Computed values

- BaPtSn$_2$Sb in I4mm, tetragonal: DFT-r2SCAN crystal density 8.38 g/cm³, signed distance to the hull of all other phases (positive above) 2 meV/atom, cohesion energy 4.12 eV/atom, electronic density of states at the Fermi level N(E$_F$) 0.21 per eV per atom
- Li2SrAs2 in I4/mmm: r²SCAN+rVV10 crystal density 4.13 g/cm³, signed distance to the hull of all other phases (positive above) -13 meV/atom, cohesion energy 3.26 eV/atom